According to DFT-r2SCAN, a H$_{\mathrm{i}}$ center in Mo$_3$Ge$_2$Si$_4$ (space group Fmmm, #69) has a binding energy of one added H atom of -1.18 eV and a volume that one added H atom takes up of 3.3 Å³.

According to the study of doping limits (r²SCAN, against HSE06's band edges), YInSe$_2$ (space group R-3m, #166) has a p-type doping limit above the valence-band top of -0.36 eV and a n-type doping limit below the conduction-band bottom of 1.15 eV.

At the r²SCAN+U level, CuCo$_2$O$_4$H (space group P321, #150) (spin polarization neglected) shows a density of 5.84 g/cm³.

At the r²SCAN+rVV10 level, Ca$_3$AlN$_3$ (space group P2$_1$/c, #14) shows a volume of 14 Å³/atom.

According to DFT-r2SCAN, Ba$_2$Pt$_2$ZnIn (space group P-4m2, #115) has a net moment of 0.0 μB/atom.

According to r²SCAN+rVV10, α-NbO(PO$_4$) has a net moment of 0.0 μB/atom.

According to DFT-r2SCAN, Mg$_{14}$ZnO$_{15}$ (space group I4/m, #87) has a volume of 9 Å³/atom.

At the r²SCAN+rVV10 level, RbMgWN$_3$ (space group Cmcm, #63) shows a density of 6.63 g/cm³, an energy above competing phases of 61 meV/atom and a cohesive energy of 5.04 eV/atom.

According to DFT-r2SCAN, YFe$_2$B$_2$ (space group I4/mmm, #139) has a volume of 12 Å³/atom.

At the r²SCAN+rVV10 level, CsRbSc2O4 (space group Pc) shows a density of 3.90 g/cm³, an energy above competing phases of 34 meV/atom and a cohesive energy of 5.63 eV/atom.

According to DFT-r2SCAN, LiGdAg₃Ir₃(SO₄)₈ (space group P1̄, No. 2) has a bulk modulus of 57 GPa.

According to DFT-HSE06, AsS (space group Pbcn, #60) has a calculated least direct gap of 1.21 eV and a calculated band gap with spin-orbit coupling of 1.20 eV. Experimentally, AsS (realgar, P21/c) has a band gap of 2.5 eV.